Simulation summary

Compound; Space group; Case; Method; Remark; Result
Lu₂CoGa₈ intermetallic; P4/mmm; r2SCAN-optimized geometry; LAK + Boltzmann transport with a constant relaxation time; "the same calculation in r2SCAN missed its lab check on Hall coefficients for a constant mean free path; so anisotropic that a polycrystal's value can lie far from the mean"; "normal Hall coefficient at 295 K (low field along a, negative for n-type conduction) -0.875 ×10⁻¹⁰ m³/C; ordinary Hall resistivity per unit field ρ_H/B at 295 K for weak B along c (negative for electron-like conduction) -3.59 ×10⁻¹⁰ m³/C; directional mean of the ordinary Hall coefficient for ω_cτ ≪ 1 at 295 K (R_H < 0 for electrons) -1.78 ×10⁻¹⁰ m³/C"
reaction Ir(acac)* + H* → Ir* + Hacac* on Ir(111); -; Hacac: acetylacetone (enol), acac: acetylacetonate; harmonic transition-state theory on optB88-vdW//rev-vdW-DF2; "the same calculation in rev-vdW-DF2 missed its lab check on barriers; only an estimate, as no saddle converged"; "base-10 logarithm of the per-site forward rate constant in s⁻¹ at 200 °C and unit coverages -1.9; base-10 logarithm of the per-site forward rate constant in s⁻¹ at 300 °C and unit coverages 0.9; base-10 logarithm of the per-site forward rate constant in s⁻¹ at 400 °C and unit coverages 2.8; log10 of the reverse reaction rate per site in s⁻¹ at unit coverages and 300 °C 7.9"
a-Si₃N₄ surface bearing 4.3 NH₂ groups and 4.3 NH groups per nm²; -; reaction N-H* + Mo(MeCp)(CO)2(NO) → N-Mo(CO)2(NO)* + MeCpH (Mo(MeCp)(CO)2(NO) = dicarbonyl(methylcyclopentadienyl)(nitrosyl)molybdenum), cell footprint 1.16 nm², gas pressure set to 10 Pa; transition-state theory on rev-vdW-DF2//r²SCAN+rVV10; "this method missed its lab check on sticking probabilities; its edge-sharing tetrahedra may be unusually reactive; one patch of a glass that a learned potential made; the slab has a lower form; with estimated vibrations"; log k (base 10, k in s⁻¹) for the surface reaction from the adsorbed state at 250 °C -1.2
freestanding (001)-oriented ZrO₂ thin film 6 cation layers thick, cut from the ferroelectric orthorhombic Pca2_1 phase; -; polar axis c, 1×2 cell, with 2 × (OH⁻ added on the positive face and H⁺ added on the negative face), doped with 2 N for O and 1 O vacancy per 53 Å² cell, dopants in the outermost cation layer at the polarization's positive face; r²SCAN on r²SCAN+rVV10 geometries; "not checked against measurements; includes a lasting rearrangement of the host; sensitive to the arrangement of H"; Δ[E_vac(+P face) − E_vac(−P face)] on doping 0.61 eV
loss of one H atom from adsorbed CH₂C to the Si/Ti-terminated Ti₅Si₃(0001) surface, leaving CHC* and H*; -; -; RPBE//rev-vdW-DF2; "not checked against measurements; its magnetic state may differ from rev-vdW-DF2's; the program warned about an electronic state"; ΔE_rxn (species adsorbed separately) -1.69 eV
3R-molybdenum(IV) sulfide; -; Oᵢ; hybrid DFT (HSE06); -; nearest-neighbour O–S distance, charge state 0 1.45 Å
short-circuited Pd(001)/KNbO₃(001)/Pd(001) capacitor with a tetragonal P4mm film; -; 17 cation planes thick, ending in NbO2, fcc Pd strained to fit the film, abrupt single-domain model; PBEsol with a finer k-mesh on r²SCAN+rVV10 geometries; "the same calculation in r2SCAN+rVV10 missed its lab check; sensitive to the k-mesh; carriers spilled into the film in r2SCAN+rVV10, so barriers and fields reflect a pinned band edge, not the interface; includes any change in the interface's bonding"; switching-induced shift of the electron injection barrier (P away from minus toward the electrode) 0.33 eV
the aqueous cleavage of the B-O bond of [B(OH)F2-OSiH3]⁻ (a cluster model of borosilicate glass) by F⁻; -; 3 further explicit waters, etchant at 1 mol/L, dissociative path; PBE0-D3(BJ)/SMD//B3LYP-D4; "this method missed its lab check; the change with temperature is unreliable; continuum solvation is poor at so high a charge"; log10 of the reaction rate per bond in 1/s from the Eyring equation at 80 °C with 1 M etchant -6.6